ScTi3N4 in Cmmm by phonons alone in PBEsol, at 300 K => electron mean free path λ (300 K) 4.9 nm
Cu3Li2Si in R-3m by phonons alone in r²SCAN, at 300 K => electron mean free path λ (300 K) 8.6 nm, resistivity due to phonon scattering at room temperature, calculated with the r2SCAN functional and any correction for spin-orbit interaction 12.51 uOhm cm
Ta3B2 in P4/mbm by the Boltzmann equation for a metal (on r²SCAN's electron-phonon coupling, with PBEsol's spin-orbit correction) => electron mean free path λ (300 K) 16.9 nm, electron-phonon resistivity ρe-ph at room temperature 9.81 uOhm cm, r2SCAN square-wire resistivity ρ (w = 8 nm, T = 300 K, any SOC correction included) 20.5 uOhm cm, r2SCAN Drude scattering time τ of electrons at room temperature, including any SOC correction 23.8 fs, ρ_max/ρ_min over directions (r2SCAN, SOC-corrected where applicable) 1.77, ρph(300 K) along the best-conducting direction (r2SCAN, SOC-corrected where applicable) 6.98 uOhm cm
γ-CuTi-type AgZr by phonons alone in PBEsol, at 300 K => electron mean free path λ (300 K) 9.3 nm
TiZrN2 in P4/mmm by phonons alone in r²SCAN, at 300 K => electron mean free path λ (300 K) 2.8 nm, electron-phonon resistivity ρe-ph at room temperature 25.14 uOhm cm
Pd4Y in Imma by phonons alone in r²SCAN, at 300 K => electron mean free path λ (300 K) 13.1 nm
AlNi5Sc12 in Immm by phonons alone in PBEsol, at 300 K => electron mean free path λ (300 K) 1.7 nm
V2C in P-3m1 by phonons alone in PBEsol, at 300 K => electron mean free path λ (300 K) 9.1 nm
Zr4SiC3 in P6_3/mmc by phonons alone in PBEsol, at 300 K => electron mean free path λ (300 K) 8.3 nm
Pd5Nb4 in I4/mmm by phonons alone in r²SCAN, at 300 K => electron mean free path λ (300 K) 2.2 nm, electron-phonon resistivity ρe-ph at room temperature 79.51 uOhm cm
ZrHf2C2 in C2/m by phonons alone in PBEsol, at 300 K => electron mean free path λ (300 K) 9.8 nm
D88 Zr5Si3 by phonons alone in r²SCAN, at 300 K => electron mean free path λ (300 K) 6.99 nm, resistivity due to phonon scattering at room temperature, calculated with the r2SCAN functional and any correction for spin-orbit interaction 38.58 uOhm cm